Calculated properties

The (100) surface of K4OI2 [I4/mmm] (10.7 Å film) was studied in PBE+D3(BJ) (remark: doubtful: it includes the strain energy of another functional's geometry), where its surface formation energy equals 0.3 J/m^2. The (001) facet of milotaite (PdSbSe) (6.3 Å film) was studied in r2SCAN+rVV10 (remark: doubtful: it includes the strain energy of another functional's geometry), where its surface formation energy equals 0.7 J/m^2. In experiments on GaAs (F-43m), the surface energy is 0.76 J/m² ((110) face, fracture surface energy). The (10-10) facet of wurtzite GaAs [P63mc, #186] (10.4 Å film) was studied in GGA-PBE (remark: doubtful: it includes the strain energy of another functional's geometry), where its surface formation energy equals 0.5 J/m^2. The (0001) facet of VAlBi [P3112, #151] (4.8 Å film) was studied in vdW-DF-cx, where its surface formation energy equals 0.8 J/m^2. The (100) facet of FeB-type HfSi [Pnma, #62] (10.3 Å film) was studied in LDA (remark: doubtful: it includes the strain energy of another functional's geometry), where its surface formation energy equals 2.9 J/m^2. Within EAM (force field), the (11-20) facet of CoPdNi [P3m1, #156] (3.9 Å film) is found to have a surface formation energy of 1.9 J/m^2. The (110) facet of V2FePd [P4/mmm, #123] (7.6 Å film) was studied in GGA-PBE (remark: doubtful), where its surface formation energy equals 2.2 J/m^2. The (110) facet of WGeSi [I4mm, #107] (4.6 Å film) was studied in PET-OMAD-S (machine-learned potential), where its surface formation energy equals 1.9 J/m^2. The (100) facet of RuIrO4 [P-421m, #113] (6.7 Å film) was studied in LDA, where its surface formation energy equals 2.6 J/m^2. The (010) facet of FeB-type LaSi [Pnma, #62] (5.9 Å film) was studied in PBE+D4 (remark: doubtful: it includes the strain energy of another functional's geometry), where its surface formation energy equals 1.1 J/m^2. Within GGA-PBE, the (010) facet of HfZrSi2 [P21/m, #11] (7.6 Å film) is found to have a surface formation energy of 1.8 J/m^2. The (100) facet of MnP-type PdSi [Pnma, #62] (8.3 Å film) was studied in revPBE (remark: doubtful: it includes the strain energy of another functional's geometry), where its surface formation energy equals 1.3 J/m^2. Within EAM (force field), the (110) facet of Fe4CoPt5 [P4/mmm, #123] (7.6 Å film) is found to have a surface formation energy of 2.7 J/m^2. The (110) facet of VNbO4 [I41md, #109] (4.7 Å film) was studied in WC (remark: doubtful: it includes the strain energy of another functional's geometry), where its surface formation energy equals 1.2 J/m^2. The (010) facet of β-NaFeO2-type LiInSe2 (8.6 Å film) was studied in r2SCAN+rVV10 (remark: doubtful: it includes the strain energy of another functional's geometry), where its surface formation energy equals 0.5 J/m^2. Within GGA-PBE, the (100) facet of GaAlN2 [Pmn21, #31] (9.5 Å film) is found to have a surface formation energy of 1.9 J/m^2. The (001) surface of W2Mo [Fmmm] (20.2 Å film) was studied in GGA-PBE, where its surface formation energy equals 3.2 J/m^2. The (10-10) surface of FePd [R-3m] (4.7 Å film) was studied in GGA-PBE, where its surface formation energy equals 1.6 J/m^2. The (100) facet of Na2MgCl4 [Pbam, #55] (13.7 Å film) was studied in PET-MAD-S 1.6 (machine-learned potential), where its surface formation energy equals 0.4 J/m^2. Within PET-OMat-S (machine-learned potential), the (110) facet of MoB4 [Immm, #71] (7.6 Å film) is found to have a surface formation energy of 1.9 J/m^2. The (100) facet of t-HfO2 (5.4 Å film) was studied in revPBE, where its surface formation energy equals 1.6 J/m^2. Within GGA-PBEsol, the (010) surface of Ti2Al2CN [Imm2] (4.2 Å film) is found to have a surface formation energy of 1.4 J/m^2. Within SCAN, the (010) facet of NaLiSb2Se4 [Cm, #8] (14.3 Å film) (remark: doubtful: it includes the strain energy of another functional's geometry) is found to have a surface formation energy of 0.2 J/m^2. The (010) facet of GaAl2Sb3 [Imm2, #44] (13.1 Å film) was studied in GGA-PBEsol, where its surface formation energy equals 0.7 J/m^2.